DSH predicts that Ag1 B2 Cu1 S4 (I-4, tetragonal) has a calculated Eg of 3.26 eV. MS-B86bl gives Hf4AgCu intermetallic (P4/mmm, tetragonal) a calculated Eg of 0.00 eV. HSEsol predicts that In2Ga2PAs3 (R3m) has a calculated Eg of 0.48 eV. TASK gives CaTiSnO5 (C2/c) a calculated Eg of 3.40 eV. DFT (PBEsol) predicts that HfScAu8Zn2 (P-1) (at 1.5 GPa) has a calculated Eg of 0.00 eV. DFT (PBEsol) predicts that the zirconium niobium boride ZrNbB4 (Pmma, orthorhombic) (2/2 superlattice) has a calculated Eg of 0.00 eV. HSE06 hybrid DFT predicts that Zr2SbS (R3m) has a calculated Eg of 0.00 eV. HSE06 hybrid DFT gives HfIrGa5 intermetallic (P4/mmm, tetragonal) a calculated Eg of 0.00 eV. HSE06 hybrid DFT predicts that Ti4MoAl3 intermetallic (P4/mmm, tetragonal) has a calculated Eg of 0.00 eV. DFT-LDA gives Ti4AuAg intermetallic (Cmmm, orthorhombic) a calculated Eg of 0.00 eV. mBJ gives Ag2Al2STe3 (C2) a calculated Eg of 2.12 eV. r2SCAN+D3(BJ)-ATM gives As1 Bi1 Ca1 Sr1 Zn1 (Cmc21, orthorhombic) a calculated Eg of 0.59 eV. HSE12s predicts that Nb2CuSn intermetallic (P4/mmm, tetragonal) has a calculated Eg of 0.00 eV. HSE06 hybrid DFT predicts that the magnesium beryllium selenide MgBeSe2 (P-4m2, tetragonal) has a calculated Eg of 3.72 eV. DFT-LDA predicts that YN (P63/mmc) has a calculated Eg of 0.52 eV. When YN (Fm-3m) is measured, the band gap is 1.5 eV. HSE06 hybrid DFT predicts that the gold mercury lead telluride Au2HgPbTe4 (I-42m, tetragonal) (in the unit cell of Au2HgGeTe4) has a calculated Eg of 0.00 eV.